With rev-vdW-DF2, we obtain for the elementary reaction Rh(acac)3(ads) + O(ads) → Rh(CH3C(O)CHC(CH2)O)(acac)2(ads) + OH(ads) on the Rh(111) surface (acac: acetylacetonate) (remark: the barrier may be too low, as DFT didn't follow the whole path) a d_TS(C-H), breaking bond of 1.39 angstrom, a d(H–O) at the transition state for the incipient bond of 1.19 angstrom, a magnitude of the TS imaginary frequency with the slab atoms held fixed of 1119 cm^-1, a q_Bader(ads) at the TS of -1.24 e and a ΔE_ZPE‡ for the forward reaction of -0.13 eV.